rSCAN gives the neutral point defect V$_{\mathrm{Si}}$ (site 2 of 2) in HfSnGe$_2$Si$_2$N$_8$ in P1 (28-atom supercell, referenced to the pure elements) (remark: doubtful: it includes the strain energy of another functional's geometry) an energy of formation of 9.23 eV. HSE06@PBE predicts that a two-dimensional crystal of In$_3$AlGa$_2$Se$_6$ (remark: doubtful) has an E$_{vac}$ − E$_{CBM}$ of 4.31 eV. PBEsol predicts that the (010) surface of KHS in P21/m (4.9 Å film) has a surface formation energy of 0.22 J/m2. PBEsol predicts that a two-dimensional crystal of SnS$_2$ has an E$_{vac}$ − E$_{CBM}$ of 5.20 eV.